* ordered Cd₀.₅Zn₀.₅S (space group R3m): PBEsol+D3 bulk modulus B0 77 GPa
* tetragonal TiPbO₃: SCAN (remark: doubtful: it relaxed to a cell whose proportions differ from the given one's by over 8%) bulk modulus B0 86 GPa; vs experiment: bulk modulus 88 GPa (tetragonal perovskite, single crystal, Brillouin light scattering)
* Ga₂InAlO₆ (space group Cm): SevenNet-l3i5 (machine-learned potential) bulk modulus B0 98 GPa
* TiO₂ (space group P4₂/mnm), at the lattice parameters of SnO₂: rigid-ion Morse (force field) bulk modulus B0 108 GPa; vs experiment: TiO2 (rutile, P42/mnm): bulk modulus 222 GPa (isothermal, K' fixed at 4, high-pressure compression)